Simulation summary

| crystal | system | functional | remark | result |
|---|---|---|---|---|
| a bilayer of WSiGeN4 (N-Si-N-W-N-Ge-N from the bottom) on MoSi2N4 in AbBcBbA BaAcAaB stacking | sites lettered from the bottom, anions in capitals, strained to a common lattice | HSE06-D3(BJ) on r2SCAN+rVV10 geometries | not checked against measurements | electrostatic potential step (vacuum above minus below) -562.2 mV |
| antiparallel bilayer of CdI2-type ZnBr2 on SnS2 in AbC CbA stacking | site order bottom to top, uppercase = anion, coherently strained layers | HSE06-D3(BJ) on r2SCAN+rVV10 geometries | not checked against measurements | electrostatic potential step (vacuum above minus below) 10.9 mV |
| bilayer of GaSe-type Ga2SSe (S-Ga-Ga-Se from the bottom) on GaS in AbbA BccB stacking | site order bottom to top, uppercase = anion, coherently strained layers | rev-vdW-DF2 | not checked against measurements | electrostatic potential step (vacuum above minus below) 236.5 mV; interlayer shear mode of rigid layers 15.7 cm-1; interlayer breathing mode of rigid layers 28.7 cm-1 |
| HfSSe (S-Hf-Se from the bottom) on HfSe₂ bilayer with the top layer displaced halfway from the AbC AbC toward the AbC BcA stacking | site order bottom to top, uppercase = anion, coherently strained layers | HSE06-D3(BJ) on r2SCAN+rVV10 geometries | not checked against measurements | electrostatic potential step (vacuum above minus below) -54.2 mV |
| a bilayer of PtSSe (Se-Pt-S from the bottom) on GaS in AbbA CaB stacking | sites lettered from the bottom, anions in capitals, strained to a common lattice | rev-vdW-DF2 | not checked against measurements | electrostatic potential step (vacuum above minus below) -774.1 mV; interlayer shear mode of rigid layers 16.4 cm-1; interlayer breathing mode of rigid layers 27.7 cm-1 |
| bilayer of GaSe-type Ga2SSe (Se-Ga-Ga-S from the bottom) on ZrS2 in AbC AccA stacking | site order bottom to top, uppercase = anion, coherently strained layers | rev-vdW-DF2 | not checked against measurements | electrostatic potential step (vacuum above minus below) -156.1 mV; interlayer shear mode of rigid layers 17.0 cm-1; interlayer breathing mode of rigid layers 34.9 cm-1 |
| CdI₂-structured PbBr₂ homobilayer in antiparallel AbC AcB stacking | stacking listed bottom to top, anions in uppercase | rev-vdW-DF2 | not checked against measurements | electrostatic potential step (vacuum above minus below) -24.2 mV; interlayer shear mode of rigid layers 13.0 cm-1; interlayer breathing mode of rigid layers 21.9 cm-1; mean electrostatic potential at the upper layer's atoms minus the lower's -26.7 mV |
| bilayer of H-MoSeTe (Se-Mo-Te from the bottom) in AbA AbA stacking | stacking listed bottom to top, anions in uppercase | rev-vdW-DF2 | not checked against measurements | electrostatic potential step (vacuum above minus below) 1301.4 mV |
| PtSSe (S-Pt-Se from the bottom) on PtSe₂ bilayer in AbC AbC stacking | site order bottom to top, uppercase = anion, coherently strained layers | optB86b-vdW | not checked against measurements | electrostatic potential step (vacuum above minus below) 399.7 mV; interlayer shear mode of rigid layers 28.8 cm-1; interlayer breathing mode of rigid layers 28.3 cm-1 |
| MgCl₂ layer stacked antiparallel on HfS₂ in the stacking midway between AbC AcB and AbC BaC | site order bottom to top, uppercase = anion, coherently strained layers | HSE06-D3(BJ) on r2SCAN+rVV10 geometries | not checked against measurements | electrostatic potential step (vacuum above minus below) 59.1 mV |
| 2-QL In₂Te₃ film (α-In₂Se₃ prototype) with AbBcA–BaCcB stacking and an octahedral–octahedral interface | stacking listed bottom to top, anions in uppercase | optB86b-vdW | not checked against measurements; a layer's own planes slip at some shifts, so it may keep its form only by symmetry | electrostatic potential step (vacuum above minus below) 63.1 mV; interlayer shear mode of rigid layers 12.4 cm-1; interlayer breathing mode of rigid layers 19.5 cm-1; mean electrostatic potential at the upper layer's atoms minus the lower's 65.4 mV |